Computed values

We ran r²SCAN on an O atom (bonded to 2 Ga and 2 Zn; 3.04 Å from the defect) at an O vacancy holding one H (charge -1; as H on metal; the missing O was bonded to 1 In, 1 Ga and 2 Zn; nearest metals Ga at 1.5 Å, Zn at 1.9 Å, Zn at 2.6 Å, In at 2.7 Å and Ga at 3.6 Å) in amorphous In-Ga-Zn oxide (In:Ga:Zn = 1:3:2) (remark: not checked against measurements; a learned potential made the glass; it may ionize in a larger cell; metals trap two of the electrons, and in HSE06 such forms are almost never as stable as charge +1; without the cell's charged background, about 0.2 eV higher per unit of positive charge; with the core hole its sign may differ) and found that its initial-state contribution to the O 1s binding energy shift from the average over O atoms in the defect-free film is 0.60 eV and its O 1s binding energy shift without final-state effects, relative to the same atom in the absence of the defect is -0.15 eV. We ran r²SCAN on an O vacancy (charge +2) in InGaZnO4 (amorphous) (remark: not checked against measurements; a learned potential made the glass; without the cell's charged background, about 0.2 eV higher per unit of positive charge; with the core hole its sign may differ; some sites include a lasting rearrangement of the glass) and found that its initial-state O 1s core-electron binding energy shift (ΔCEBE) from the same atoms in the defect-free host, averaged over O within 4 Å of the defect, mean of 64 sites sampled is 0.19 eV, its initial-state ΔEB(O 1s) (mean for the defect's O neighbors within 4 Å, referenced to the same atoms in the defect-free cell, lowest of 64 sites) is -0.18 eV and its O 1s core-level shift ΔEB in the initial-state approximation, averaged over all O within 4 Å of the defect and referenced to those atoms without the defect (highest value among 64 sites) is 0.44 eV. When an O atom (neighbours Ga at 1.87 Å (which has 4 O), Zn at 2.07 Å (5 O), Zn at 2.10 Å (4 O), In at 2.36 Å (5 O); 3.22 Å from the defect) at an O vacancy holding two H (charge 0; as two H on metals; the missing O was bonded to 3 In and 1 Ga; nearest metals Ga at 1.9 Å, In at 2.3 Å, In at 2.6 Å, In at 2.6 Å and Ga at 3.3 Å) in amorphous multicomponent oxide with In, Ga and Zn cations in a mole ratio of 2:1:2 is calculated with r²SCAN (remark: not checked against measurements; a learned potential made the glass; with the core hole its sign may differ), the initial-state contribution to the O 1s binding energy shift from the average over O atoms in the defect-free film is -0.01 eV and the O 1s binding energy shift without final-state effects, relative to the same atom in the absence of the defect is 0.51 eV. When an O atom (bonded to 2 In and 1 Ga; 3.98 Å from the defect) at interstitial H (charge -1; as a hydroxyl; nearest metals Ga at 2.5 Å, In at 2.7 Å, Ga at 3.2 Å, In at 3.2 Å and Ga at 3.5 Å) in amorphous multicomponent oxide with In, Ga and Zn cations in a mole ratio of 2:2:1 is calculated with r²SCAN (remark: not checked against measurements; a learned potential made the glass; it may ionize in a larger cell; metals trap two of the electrons, and in HSE06 such forms are almost never as stable as charge +1; includes a lasting rearrangement of the glass; without the cell's charged background, about 0.2 eV higher per unit of positive charge; with the core hole its sign may differ), the initial-state contribution to the O 1s binding energy shift from the average over O atoms in the defect-free film is 0.55 eV and the O 1s binding energy shift without final-state effects, relative to the same atom in the absence of the defect is -0.04 eV. When an O atom (bonded to 1 In and 2 Zn; 3.40 Å from the defect) at an O vacancy holding one H (charge +1; as H on metal; the missing O was bonded to 2 In and 2 Zn; nearest metals Zn at 2.0 Å, Zn at 2.1 Å, In at 2.1 Å, In at 2.4 Å and Zn at 3.4 Å) in amorphous In-Zn oxide (In:Zn = 1:2) is calculated with r²SCAN (remark: not checked against measurements; a learned potential made the glass; without the cell's charged background, about 0.2 eV higher per unit of positive charge; with the core hole its sign may differ), the initial-state contribution to the O 1s binding energy shift from the average over O atoms in the defect-free film is -0.29 eV and the O 1s binding energy shift without final-state effects, relative to the same atom in the absence of the defect is 0.01 eV. When an O atom (bonded to 2 In, 1 Ga and 1 Zn; 3.38 Å from the defect) at interstitial H (charge -1; as a hydroxyl; nearest metals Zn at 2.5 Å, Ga at 2.5 Å, Ga at 2.6 Å, Ga at 2.8 Å and Ga at 3.2 Å) in amorphous multicomponent oxide with In, Ga and Zn cations in a mole ratio of 2:3:1 is calculated with r²SCAN (remark: not checked against measurements; a learned potential made the glass; metals trap two of the electrons, and in HSE06 such forms are almost never as stable as charge +1; without the cell's charged background, about 0.2 eV higher per unit of positive charge; with the core hole its sign may differ), the initial-state contribution to the O 1s binding energy shift from the average over O atoms in the defect-free film is 0.17 eV and the O 1s binding energy shift without final-state effects, relative to the same atom in the absence of the defect is 0.12 eV. When an O atom (bonded to 1 In, 1 Ga and 1 Zn; 2.91 Å from the defect) at an O vacancy holding one H (charge -1; as H on metal; the missing O was bonded to 1 In and 2 Ga; nearest metals Ga at 1.9 Å, In at 2.0 Å, Ga at 2.7 Å, Zn at 3.1 Å and Zn at 3.3 Å) in amorphous multicomponent oxide with In, Ga and Zn cations in a mole ratio of 2:1:1 is calculated with r²SCAN (remark: not checked against measurements; a learned potential made the glass; it may ionize in a larger cell; metals trap two of the electrons, and in HSE06 such forms are almost never as stable as charge +1; without the cell's charged background, about 0.2 eV higher per unit of positive charge; with the core hole its sign may differ), the initial-state contribution to the O 1s binding energy shift from the average over O atoms in the defect-free film is -0.10 eV and the O 1s binding energy shift without final-state effects, relative to the same atom in the absence of the defect is -0.12 eV. We ran r²SCAN on an O atom (bonded to 1 Ga and 2 Zn; 3.71 Å from the defect) at interstitial H (charge -1; as a hydroxyl; nearest metals Ga at 2.3 Å, Zn at 2.3 Å, Zn at 2.4 Å, Zn at 2.6 Å and Zn at 2.7 Å) in amorphous gallium zinc oxide with an atomic Ga:Zn ratio of 1:2 (remark: not checked against measurements; a learned potential made the glass; metals trap two of the electrons, and in HSE06 such forms are almost never as stable as charge +1; includes a lasting rearrangement of the glass; without the cell's charged background, about 0.2 eV higher per unit of positive charge; with the core hole its sign may differ) and found that its initial-state contribution to the O 1s binding energy shift from the average over O atoms in the defect-free film is -0.78 eV and its O 1s binding energy shift without final-state effects, relative to the same atom in the absence of the defect is -0.18 eV. When an O atom (bonded to 2 In and 2 Zn; to 2 In and 1 Zn without the defect; 3.69 Å from the defect) at an O vacancy holding two H (charge +2; as one H on metal and a hydroxyl; the missing O was bonded to 2 In and 2 Zn; nearest metals In at 2.0 Å, Zn at 2.5 Å, In at 2.8 Å, Zn at 3.1 Å and Zn at 3.5 Å) in amorphous multicomponent oxide with In, Ga and Zn cations in a mole ratio of 1:1:2 is calculated with r²SCAN (remark: not checked against measurements; a learned potential made the glass; without the cell's charged background, about 0.2 eV higher per unit of positive charge; with the core hole its sign may differ), the initial-state contribution to the O 1s binding energy shift from the average over O atoms in the defect-free film is 0.60 eV and the O 1s binding energy shift without final-state effects, relative to the same atom in the absence of the defect is 0.89 eV. When an O atom (bonded to 1 In and 3 Zn; 2.49 Å from the defect) at interstitial H (charge +1; as a hydroxyl; nearest metals Zn at 2.5 Å, In at 2.6 Å, In at 2.6 Å, Zn at 2.6 Å and Zn at 2.9 Å) in amorphous In-Zn oxide (In:Zn = 1:1) is calculated with r²SCAN (remark: not checked against measurements; a learned potential made the glass; includes a lasting rearrangement of the glass; without the cell's charged background, about 0.2 eV higher per unit of positive charge; with the core hole its sign may differ), the initial-state contribution to the O 1s binding energy shift from the average over O atoms in the defect-free film is 0.02 eV and the O 1s binding energy shift without final-state effects, relative to the same atom in the absence of the defect is -0.24 eV. When an O atom (bonded to 2 In and 2 Zn; 3.65 Å from the defect) at an O vacancy holding one H (charge -1; as H on metal; the missing O was bonded to 4 Zn; nearest metals Zn at 1.3 Å, Zn at 1.7 Å, Zn at 1.7 Å, Zn at 2.8 Å and In at 3.3 Å) in amorphous indium zinc oxide with an atomic In:Zn ratio of 1:3 is calculated with r²SCAN (remark: not checked against measurements; a learned potential made the glass; it may ionize in a larger cell; metals trap two of the electrons, and in HSE06 such forms are almost never as stable as charge +1; includes a lasting rearrangement of the glass; without the cell's charged background, about 0.2 eV higher per unit of positive charge; with the core hole its sign may differ), the initial-state contribution to the O 1s binding energy shift from the average over O atoms in the defect-free film is -0.19 eV and the O 1s binding energy shift without final-state effects, relative to the same atom in the absence of the defect is 0.02 eV. We ran r²SCAN on an O atom (bonded to 1 Ga and 3 Zn; to 1 Ga and 2 Zn without the defect; 3.22 Å from the defect) at an O vacancy holding two H (charge +2; as one H on metal and a hydroxyl; the missing O was bonded to 2 Ga and 2 Zn; nearest metals Ga at 1.8 Å, Zn at 2.6 Å, Zn at 2.9 Å, Ga at 3.0 Å and Zn at 3.1 Å) in amorphous Ga-Zn oxide (Ga:Zn = 1:1) (remark: not checked against measurements; a learned potential made the glass; without the cell's charged background, about 0.2 eV higher per unit of positive charge; with the core hole its sign may differ) and found that its initial-state contribution to the O 1s binding energy shift from the average over O atoms in the defect-free film is -0.12 eV and its O 1s binding energy shift without final-state effects, relative to the same atom in the absence of the defect is 0.29 eV. When an O atom (bonded to 1 In and 2 Ga; 2.42 Å from the defect) at an O vacancy (charge 0; the missing O was bonded to 4 Ga; nearest metals Ga at 1.8 Å, Ga at 2.1 Å, Ga at 2.3 Å, Ga at 2.3 Å and Ga at 3.2 Å) in amorphous indium gallium oxide with an atomic In:Ga ratio of 1:2 is calculated with r²SCAN (remark: not checked against measurements; a learned potential made the glass; with the core hole its sign may differ), the initial-state contribution to the O 1s binding energy shift from the average over O atoms in the defect-free film is 0.17 eV and the O 1s binding energy shift without final-state effects, relative to the same atom in the absence of the defect is 0.14 eV. We ran r²SCAN on an O atom (bonded to 3 In and 1 Zn; 2.89 Å from the defect) at an O vacancy holding two H (charge +2; as one H on metal and a hydroxyl; the missing O was bonded to 3 In and 1 Ga; nearest metals Ga at 1.7 Å, In at 2.3 Å, In at 2.6 Å, In at 2.9 Å and In at 3.3 Å) in amorphous multicomponent oxide with In, Ga and Zn cations in a mole ratio of 3:1:1 (remark: not checked against measurements; a learned potential made the glass; without the cell's charged background, about 0.2 eV higher per unit of positive charge; with the core hole its sign may differ) and found that its initial-state contribution to the O 1s binding energy shift from the average over O atoms in the defect-free film is 0.15 eV and its O 1s binding energy shift without final-state effects, relative to the same atom in the absence of the defect is 0.14 eV. When an O atom (bonded to 3 Ga; 3.69 Å from the defect) at an O vacancy holding one H (charge +1; as H on metal; the missing O was bonded to 3 Ga; nearest metals Ga at 1.8 Å, Ga at 2.0 Å, Ga at 2.3 Å, Ga at 3.1 Å and Ga at 3.2 Å) in Ga2O3 (amorphous) is calculated with r²SCAN (remark: not checked against measurements; a learned potential made the glass; without the cell's charged background, about 0.2 eV higher per unit of positive charge; with the core hole its sign may differ), the initial-state contribution to the O 1s binding energy shift from the average over O atoms in the defect-free film is -0.04 eV and the O 1s binding energy shift without final-state effects, relative to the same atom in the absence of the defect is -0.29 eV. When an O atom (bonded to 3 In; to 4 In without the defect; 2.82 Å from the defect) at an O vacancy holding one H (charge +1; as H on metal; the missing O was bonded to 3 In; nearest metals In at 2.0 Å, In at 2.2 Å, In at 2.5 Å, In at 3.2 Å and In at 3.7 Å) in amorphous In2O3 is calculated with r²SCAN (remark: not checked against measurements; a learned potential made the glass; without the cell's charged background, about 0.2 eV higher per unit of positive charge; with the core hole its sign may differ), the initial-state contribution to the O 1s binding energy shift from the average over O atoms in the defect-free film is 0.06 eV and the O 1s binding energy shift without final-state effects, relative to the same atom in the absence of the defect is -0.02 eV. When an O atom (bonded to 2 In and 2 Zn; 3.85 Å from the defect) at an O vacancy (charge 0; the missing O was bonded to 2 In and 2 Ga; nearest metals Ga at 1.5 Å, Ga at 1.9 Å, In at 2.4 Å, In at 2.5 Å and Zn at 3.5 Å) in amorphous multicomponent oxide with In, Ga and Zn cations in a mole ratio of 4:2:3 is calculated with r²SCAN (remark: not checked against measurements; a learned potential made the glass; it may ionize in a larger cell; with the core hole its sign may differ), the initial-state contribution to the O 1s binding energy shift from the average over O atoms in the defect-free film is -0.05 eV and the O 1s binding energy shift without final-state effects, relative to the same atom in the absence of the defect is -0.08 eV. When an O atom (bonded to 2 In and 2 Zn; 3.06 Å from the defect) at an O vacancy holding one H (charge +1; as H on metal; the missing O was bonded to 2 In, 1 Ga and 1 Zn; nearest metals In at 2.1 Å, Ga at 2.1 Å, In at 2.2 Å, Zn at 2.4 Å and Zn at 3.4 Å) in amorphous multicomponent oxide with In, Ga and Zn cations in a mole ratio of 4:1:1 is calculated with r²SCAN (remark: not checked against measurements; a learned potential made the glass; without the cell's charged background, about 0.2 eV higher per unit of positive charge; with the core hole its sign may differ), the initial-state contribution to the O 1s binding energy shift from the average over O atoms in the defect-free film is 0.58 eV and the O 1s binding energy shift without final-state effects, relative to the same atom in the absence of the defect is 0.09 eV. We ran r²SCAN on an O atom (bonded to 4 Zn; 3.30 Å from the defect) at interstitial H (charge +1; as a hydroxyl; nearest metals Zn at 2.6 Å, Ga at 2.7 Å, Zn at 2.8 Å, Zn at 2.8 Å and In at 2.9 Å) in amorphous In-Ga-Zn oxide (In:Ga:Zn = 5:1:6) (remark: not checked against measurements; a learned potential made the glass; without the cell's charged background, about 0.2 eV higher per unit of positive charge; with the core hole its sign may differ) and found that its initial-state contribution to the O 1s binding energy shift from the average over O atoms in the defect-free film is -0.02 eV and its O 1s binding energy shift without final-state effects, relative to the same atom in the absence of the defect is -0.01 eV. When an O atom (bonded to 1 In and 2 Ga; 2.76 Å from the defect) at an O vacancy holding one H (charge -1; as H on metal; the missing O was bonded to 3 Ga; nearest metals Ga at 1.8 Å, Ga at 2.2 Å, Ga at 2.4 Å, Ga at 2.8 Å and Zn at 3.2 Å) in amorphous multicomponent oxide with In, Ga and Zn cations in a mole ratio of 1:4:1 is calculated with r²SCAN (remark: not checked against measurements; a learned potential made the glass; it may ionize in a larger cell; metals trap two of the electrons, and in HSE06 such forms are almost never as stable as charge +1; without the cell's charged background, about 0.2 eV higher per unit of positive charge; with the core hole its sign may differ), the initial-state contribution to the O 1s binding energy shift from the average over O atoms in the defect-free film is 0.16 eV and the O 1s binding energy shift without final-state effects, relative to the same atom in the absence of the defect is -0.14 eV. When an O atom (bonded to 3 In; 3.04 Å from the defect) at interstitial H (charge +1; as a hydroxyl; nearest metals In at 2.4 Å, Ga at 2.6 Å, In at 2.7 Å, In at 2.9 Å and Ga at 3.2 Å) in amorphous indium gallium oxide with an atomic In:Ga ratio of 3:1 is calculated with r²SCAN (remark: not checked against measurements; a learned potential made the glass; without the cell's charged background, about 0.2 eV higher per unit of positive charge; with the core hole its sign may differ), the initial-state contribution to the O 1s binding energy shift from the average over O atoms in the defect-free film is -0.01 eV and the O 1s binding energy shift without final-state effects, relative to the same atom in the absence of the defect is 0.07 eV. We ran r²SCAN on an O atom (bonded to 1 In, 1 Ga and 1 Zn; 2.85 Å from the defect) at an O vacancy holding two H (charge 0; as two H on metals; the missing O was bonded to 1 In and 3 Zn; nearest metals Zn at 1.9 Å, Zn at 2.1 Å, Zn at 2.3 Å, In at 2.6 Å and Zn at 3.1 Å) in amorphous multicomponent oxide with In, Ga and Zn cations in a mole ratio of 1:1:4 (remark: not checked against measurements; a learned potential made the glass; with the core hole its sign may differ) and found that its initial-state contribution to the O 1s binding energy shift from the average over O atoms in the defect-free film is 0.51 eV and its O 1s binding energy shift without final-state effects, relative to the same atom in the absence of the defect is 0.12 eV. We ran r²SCAN on an O atom (bonded to 4 Ga; to 3 Ga without the defect; 3.70 Å from the defect) at an O vacancy holding one H (charge +1; as H on metal; the missing O was bonded to 3 Ga; nearest metals Ga at 1.7 Å, Ga at 1.8 Å, Ga at 2.2 Å, Ga at 3.5 Å and Ga at 3.5 Å) in amorphous gallium zinc oxide with an atomic Ga:Zn ratio of 5:1 (remark: not checked against measurements; a learned potential made the glass; without the cell's charged background, about 0.2 eV higher per unit of positive charge; with the core hole its sign may differ) and found that its initial-state contribution to the O 1s binding energy shift from the average over O atoms in the defect-free film is 0.20 eV and its O 1s binding energy shift without final-state effects, relative to the same atom in the absence of the defect is -0.02 eV.